Simulation summary

Cl4 I2 Pd1 Tl2 in C2/m by r2SCAN+rVV10 => electron mass (at 6° from the normal to the bc plane) 0.067 m_e, electron mass (at 6° from c) 2.6 m_e, electron mass (along b) 5.8 m_e
C1 Hf1 Nb1 in Pmn21 by r²SCAN => bulk modulus 208 GPa
Sb2 Se1 in P21/m by r2SCAN+rVV10 => permittivity at 633 nm (ε1) 16, permittivity at 633 nm (ε2) 23
Br2 Er1 S2 Sm1 in Pmm2 by r2SCAN+rVV10 => electron mass within layers 0.86 m_e, electron density of states mass 1.1 m_e, effective density of conduction states at 300 K 2.8e+19 per cm³, distance to the next conduction band 0.30 eV, hole mass 0.53 m_e, hole mass within layers 0.36 m_e
C5H9N3O2 in P21/c by r2SCAN+rVV10 => electrons per atom (filled shells, C 2p) 2.6, band centre from the valence band top (filled shells, C 2p) -5.61 eV, electrons per atom (filled shells, H 1s) 0.6, band centre from the valence band top (filled shells, H 1s) -5.23 eV, electrons per atom (filled shells, O 2p) 4.7, band centre from the valence band top (filled shells, O 2p) -3.24 eV
Ho2 Na3 Sc1 Te6 in C2/m by r2SCAN+rVV10 => mean electron effective mass 0.55 m_e
As2 Co1 Ni1 Zr4 in Pm by r²SCAN => net magnetic moment 0.00 μB/atom
Ni2 Zn1 Zr2 in P4/mbm by r²SCAN => states at the Fermi level per eV per atom of its element (Zr 4d) 1.17, states at the Fermi level per eV per atom of its element (Ni 3d) 0.35, states at the Fermi level per eV per atom of its element (Zn 3d) 0.019
Co1 Cu3 Ti8 in P4/mmm by r²SCAN => plasma frequency 3.21 eV, rms Fermi velocity 3.28 ×10⁵ m/s, resistivity times mean free path 16.8 ×10⁻¹⁶ Ω m², lowest plasma frequency 1.79 eV, highest plasma frequency 3.72 eV, resistivity times mean free path along best axis 12.3 ×10⁻¹⁶ Ω m²
Co1 Er1 Ga1 in Pnma by r²SCAN => electrons per atom (filled shells, Er 5d) 2.2, band centre from the Fermi level (filled shells, Er 5d) -2.30 eV, electrons per atom (filled shells, Co 3d) 7.8, band centre from the Fermi level (filled shells, Co 3d) -1.93 eV, electrons per atom (filled shells, Ga 4s) 1.2, band centre from the Fermi level (filled shells, Ga 4s) -6.80 eV
Fe2 Mg1 Mn2 O16 P4 in Pm by r2SCAN+U => volume 11.8 Å³/atom
Cd1 Cu2 S1 Sn1 Te3 in Cm by HSE => calculated band gap 0.73 eV